Simulation summary

4H-silicon carbide, defect pair of the carbon vacancy and a substitutional fluorine impurity at the carbon site (VC–FC), 4H polytype, charge 0, spin 1/2, on the quasi-cubic site of C and the quasi-cubic site of C, about C1 symmetry, nucleus: C with 4 Si at 1.86 to 1.89 Å, 4.57 Å from the atom with the most spin by DFT-HSE06 => principal ¹³C hyperfine coupling constant of smallest magnitude 23.8 MHz, intermediate-magnitude principal value of the ¹³C hyperfine tensor 23.9 MHz, principal ¹³C hyperfine coupling constant of largest magnitude 26.3 MHz, core-polarization contribution to the ¹³C isotropic hyperfine coupling constant -0.05 MHz
C in Fd-3m, F on C's site, charge 0, spin 3/2, about C3v symmetry, nucleus: C with 4 C at 1.54 to 1.55 Å, 2.52 Å from the atom with the most spin, mean of 3 alike by DFT-HSE06 (remark: a state with opposed spins is lower; not HSE06's ground state) => principal ¹³C hyperfine coupling constant of smallest magnitude 6.62 MHz, intermediate-magnitude principal value of the ¹³C hyperfine tensor 7.74 MHz, principal ¹³C hyperfine coupling constant of largest magnitude 8.41 MHz, core-polarization contribution to the ¹³C isotropic hyperfine coupling constant -0.75 MHz